Computed values

CdGaGeY (01-12) surface (space group No. 164) by r2SCAN => E_vac − EF 4.13 eV
dititanium carbide (01-12) surface (space group No. 164) by r2SCAN => E_vac − EF 3.56 eV
CSi3Ti5 (21-30) surface (space group No. 193) by r2SCAN => E_vac − EF 4.62 eV
TlCu3Al4O12 (space group Im-3), (100) surface by r2SCAN => E_vac − EF 6.52 eV
AlOsSb (111) surface (space group No. 64) by r2SCAN+rVV10 => E_vac − EF 4.54 eV
dhcp lanthanum (10-11) surface by r2SCAN => E_vac − EF 3.00 eV; vs lab value: La (α, hexagonal, P63/mmc): work function 3.5 eV
Hg4NTi2 (0001) surface (space group No. 164) by r2SCAN => E_vac − EF 4.44 eV
GaGeIrMgRh2 (010) surface (space group No. 62) by r2SCAN => E_vac − EF 4.62 eV